compound  space group  method  remark  total magnetic moment per atom [μB per atom]
Pd5SnSe2  I4/mmm  r2SCAN meta-GGA  -  0.00
Nb3Li3TeO12  P1  r2SCAN meta-GGA  -  0.00
Ga2Cu2TeSe3  C2  r²SCAN+rVV10  -  0.00
Hf2Pd2Au  I4/mmm  r2SCAN meta-GGA  -  0.00
AgCuTiTe3  C2/m  r2SCAN meta-GGA  -  0.00
GaNi3Ti4  R-3m  r2SCAN meta-GGA  the magnetic order is undecided  0.00
Bi8Se7  P-3m1  r²SCAN+rVV10  -  0.00
Ir2NbTi3  Cmmm  r2SCAN meta-GGA  -  0.00
BiAlCdTe  R3m  HSE06+D3  -  0.00
HfH2Te  R3m  r²SCAN+rVV10  -  0.00
AlTi4C3  P63/mmc  r2SCAN meta-GGA  -  0.00
W8Ta  I4/mmm  vdW-DF-cx  -  0.00
Pd6MnNb  P4/mmm  r2SCAN meta-GGA  the magnetic order is undecided  0.58
InNb4Ti  C2/m  r2SCAN meta-GGA  the magnetic order is undecided  0.00
MgBa4  I4/mmm  DFT (PBEsol)  -  0.00
Th2S3-type titanium sesquioxide  Pnma  r²SCANh  -  0.00
stannite SnHgCu2Se4  I-42m  r2SCAN meta-GGA  -  0.00
BiTl2Au  Cmcm  vdW-DF-cx  -  0.00
Zn3PtSr3  C2/m  r2SCAN meta-GGA  -  0.00
Hf3TlC  Pm-3m  r²SCAN+rVV10  -  0.00
Cr5Se8  C2/m  r2SCAN meta-GGA  -  1.08
MgBeSn2As4  I-4  B3LYP  -  0.00
Pr4AsS3  Pm-3m  r2SCAN meta-GGA  4f moments left out  0.00
Ta2NiMg2O8  C2/c  r²SCAN+U  the magnetic order is undecided  0.15